Formula & Space group & System & Method & Remark & Smallest-magnitude principal value of the ⁶⁹Ga hyperfine tensor [MHz] & Intermediate-magnitude principal value of the ⁶⁹Ga hyperfine tensor [MHz] & ⁶⁹Ga principal hyperfine coupling constant (largest in magnitude) [MHz] \\
\hline
beta-Ga2O3 & C2/m & Li on Ga's site next to Zn on Ga's site, charge 0, spin 1/2, on the Ga site with 4 O at a mean 1.84 Å and the Ga site with 4 O at a mean 1.84 Å, about C1 symmetry, nucleus: Ga with 4 O at 1.82 to 1.87 Å, 1.87 Å from the atom with the most spin & HSE06 & the isotropic part lacks core polarization & -72.8 & -76.3 & -77.2 \\